Calculated properties

[transition-state theory on rev-vdW-DF2//r2SCAN+rVV10] chlorine-covered silicon (001)-2×1 surface with its in-plane lattice parameter changed by −1.5%, reaction H2(g) + Cl* → H* + HCl(g) (exchange with a surface group; the two bonds swap partners) at a surface Si atom, 2.29 nm² cell (remark: not checked against measurements): lg(r/s⁻¹) per free surface site, gas → TS, 1 Torr, 400 °C = -10.7, lg(r/s⁻¹) per free surface site, gas → TS, 1 Torr, 600 °C = -7.3, lg(r/s⁻¹) per free surface site, gas → TS, 1 Torr, 800 °C = -5.1, lg(r/s⁻¹) per free surface site, gas → TS, 1 Torr, 1000 °C = -3.6
[transition-state theory on r2SCAN+rVV10] α-cristobalite SiO2(101) with 4.9 single silanols per nm², etch step (*O)2SiCl2 + HF(g) → (*O)SiCl2F + *OH (HF breaking the Si-O back bond; once the site has reacted with 1 HCl), 1.63 nm² cell (remark: this method missed its lab check on barriers): common logarithm of the rate in s⁻¹ per empty site for crossing the barrier from the gas at 1 Torr and 250 °C = -7.3, common logarithm of the rate in s⁻¹ per empty site for crossing the barrier from the gas at 1 Torr and 600 °C = -3.4, log₁₀[k(25 °C)/s⁻¹] for reaction from the adsorbed complex = -14.6, log₁₀[k(250 °C)/s⁻¹] for reaction from the adsorbed complex = -3.2, log₁₀[k(600 °C)/s⁻¹] for reaction from the adsorbed complex = 2.9